{"formula": "Cs2HfTe3", "sg": "P21/c", "xc": "DFT-HSE06", "calculated Eg^dir [eV]": 0.85, "calculated energy gap including spin-orbit interaction [eV]": 0.71}
{"formula": "HgZn2Si8P2", "sg": "P-3m1", "xc": "DFT-HSE06", "calculated Eg^dir [eV]": 1.55}
{"formula": "SnGeSeS", "sg": "Pmc21", "xc": "DFT-HSE06", "calculated Eg^dir [eV]": 1.49, "calculated energy gap including spin-orbit interaction [eV]": 1.23}
{"formula": "Zn2PCl", "sg": "I-42d", "xc": "DFT-HSE06", "calculated Eg^dir [eV]": 3.11}
{"formula": "Y6Mg3O2N2Se6F2", "sg": "P-1", "xc": "DFT-HSE06", "calculated Eg^dir [eV]": 3.52}
{"formula": "β-Y2Si2O7", "sg": "C2/m", "xc": "DFT-HSE06", "calculated Eg^dir [eV]": 6.62, "density [g cm⁻³]": 4.01, "E_compound − E_competing phases [meV/atom]": -21, "measured": "density = 4.05 g/cm³ (keiviite, monoclinic, thortveitite group)"}
{"formula": "CdIn2GeN4", "sg": "Pmn21", "xc": "DFT-HSE06", "calculated Eg^dir [eV]": 1.40, "calculated energy gap including spin-orbit interaction [eV]": 1.40}
{"formula": "B5C2N5", "sg": "P2/c", "xc": "DFT-HSE06", "calculated Eg^dir [eV]": 1.99}
{"formula": "cation-ordered rock-salt lithium orthoniobate", "xc": "DFT-HSE06", "calculated Eg^dir [eV]": 5.51, "calculated energy gap including spin-orbit interaction [eV]": 5.51}
{"formula": "NaNbMo3Se6S2", "sg": "P63/mmc", "xc": "DFT-HSE06", "calculated Eg^dir [eV]": 1.78, "calculated energy gap including spin-orbit interaction [eV]": 1.67}
{"formula": "Ba2Sc2O5", "sg": "Pbam", "xc": "DFT-HSE06", "calculated Eg^dir [eV]": 4.32, "calculated energy gap including spin-orbit interaction [eV]": 4.17}
{"formula": "BaCa(O2)2", "sg": "P-1", "case": "non-spin-polarized", "xc": "PBE0", "calculated Eg^dir [eV]": 5.74, "density [g cm⁻³]": 4.51}
{"formula": "KCuTe", "sg": "P63/mmc", "xc": "DFT-HSE06", "calculated Eg^dir [eV]": 1.61, "calculated energy gap including spin-orbit interaction [eV]": 1.43, "density [g cm⁻³]": 4.35, "E_compound − E_competing phases [meV/atom]": -44}
{"formula": "Mg3C4H4Cl6", "sg": "P-1", "xc": "DFT-HSE06", "calculated Eg^dir [eV]": 3.26}
{"formula": "LiScHf4Zr15O39", "sg": "P1", "xc": "DFT-HSE06", "calculated Eg^dir [eV]": 2.19}
{"formula": "ZnInAl4As5Te", "sg": "Pmn21", "xc": "DFT-HSE06", "calculated Eg^dir [eV]": 1.99}